Computed values

| Compound | System | Functional | Remark | Result |
|---|---|---|---|---|
| amorphous phase of In-Ga-Zn-O with 3:1:2 cation stoichiometry | In atom (bonded to 5 O; 3.09 Å from the defect) at an O vacancy (charge 0; the missing O was bonded to 3 In and 1 Zn; nearest metals Zn at 1.6 Å, In at 1.9 Å, In at 2.5 Å, In at 2.9 Å and In at 3.1 Å) | HSE06 on r²SCAN geometries | such values missed their lab check, which had only other elements; a learned potential made the glass; it may ionize in a larger cell | nuclear quadrupole interaction constant C_Q(¹¹⁵In) 301 MHz |
| low-density amorphous InGaZnO$_4$ (4.75 g/cm³) | In atom (bonded to 6 O; 3.83 Å from the defect) at an O vacancy (charge 0; the missing O was bonded to 2 Ga and 1 Zn; nearest metals Zn at 1.3 Å, Ga at 1.6 Å, Ga at 1.7 Å, Ga at 3.5 Å and In at 3.8 Å) | HSE06 on r²SCAN geometries | such values missed their lab check, which had only other elements; a learned potential made the glass | nuclear quadrupole interaction constant C_Q(¹¹⁵In) 94 MHz |
| amorphous phase of In-Ga-Zn-O with 3:1:1 cation stoichiometry | In atom (bonded to 6 O; 3.94 Å from the defect) at an O vacancy holding one H (charge -1; as H on metal; the missing O was bonded to 2 In and 2 Zn; nearest metals Ga at 1.6 Å, In at 1.6 Å, Zn at 2.1 Å, Ga at 3.2 Å and Zn at 3.4 Å) | r²SCAN | such values missed their lab check, which had only other elements; a learned potential made the glass; it may ionize in a larger cell; metals trap two of the electrons, and in HSE06 such forms are almost never as stable as charge +1 | nuclear quadrupole interaction constant C_Q(¹¹⁵In) -125 MHz; asymmetry parameter of the nuclear quadrupole interaction 0.77 |
| amorphous phase of In-Ga-Zn-O with 2:3:1 cation stoichiometry | In atom (bonded to 6 O; to 5 O without the defect; 3.76 Å from the defect) at interstitial H (charge -1; as H on metal; nearest metals Ga at 1.5 Å, Ga at 1.9 Å, Ga at 3.1 Å, Ga at 3.6 Å and In at 3.8 Å) | r²SCAN | such values missed their lab check, which had only other elements; a learned potential made the glass; usually not the lowest form at this charge; includes a lasting rearrangement of the glass | nuclear quadrupole interaction constant C_Q(¹¹⁵In) -272 MHz; asymmetry parameter of the nuclear quadrupole interaction 0.65 |
| amorphous phase of In-Ga-Zn-O with 2:1:1 cation stoichiometry | In atom (bonded to 6 O at 2.11 to 2.53 Å), defect-free, quenched sample 1 | HSE06 on r²SCAN geometries | such values missed their lab check, which had only other elements; a learned potential made the glass | nuclear quadrupole interaction constant C_Q(¹¹⁵In) -186 MHz |
| amorphous In$_2$O$_3$ | In atom (bonded to 6 O at 2.11 to 2.31 Å), defect-free, quenched sample 4 | r²SCAN | such values missed their lab check, which had only other elements; a learned potential made the glass | nuclear quadrupole interaction constant C_Q(¹¹⁵In) 143 MHz; asymmetry parameter of the nuclear quadrupole interaction 0.83 |
| amorphous phase of In-Ga-Zn-O with 4:1:1 cation stoichiometry | In atom (bonded to 5 O; to 6 O without the defect; 2.42 Å from the defect) at an O vacancy (charge 0; the missing O was bonded to 3 In and 1 Zn; nearest metals In at 1.7 Å, In at 2.1 Å, Zn at 2.3 Å, In at 2.4 Å and Zn at 3.3 Å) | LAK on r²SCAN geometries | such values missed their lab check, which had only other elements; a learned potential made the glass; it may ionize in a larger cell | nuclear quadrupole interaction constant C_Q(¹¹⁵In) -102 MHz |
| amorphous In-Zn mixed oxide with a molar In-to-Zn ratio of 1:1 | In atom (with a share of the trapped electrons; neighbours O at 2.09, 2.13, 2.22 and 2.39 Å; nearest metal Zn at 2.88 Å; 4.98 Å from the defect) at interstitial H (charge -1; as a hydroxyl; nearest metals Zn at 2.2 Å, Zn at 2.4 Å, In at 2.6 Å, In at 2.6 Å and In at 2.7 Å) | LAK on r²SCAN geometries | such values missed their lab check, which had only other elements; a learned potential made the glass; metals trap two of the electrons, and in HSE06 such forms are almost never as stable as charge +1; includes a lasting rearrangement of the glass | nuclear quadrupole interaction constant C_Q(¹¹⁵In) -269 MHz; asymmetry parameter of the nuclear quadrupole interaction 0.20 |
| amorphous phase of In-Ga-Zn-O with 10:1:1 cation stoichiometry | In atom (with a share of the trapped electrons; neighbours O at 2.12, 2.13, 2.15 and 2.35 Å; nearest metal Zn at 3.00 Å; 2.68 Å from the defect) at interstitial H (charge -1; as a hydroxyl; nearest metals In at 2.6 Å, In at 2.7 Å, In at 2.7 Å, In at 2.8 Å and In at 2.9 Å) | LAK on r²SCAN geometries | such values missed their lab check, which had only other elements; a learned potential made the glass; it may ionize in a larger cell; metals trap two of the electrons, and in HSE06 such forms are almost never as stable as charge +1 | nuclear quadrupole interaction constant C_Q(¹¹⁵In) 138 MHz; asymmetry parameter of the nuclear quadrupole interaction 0.51 |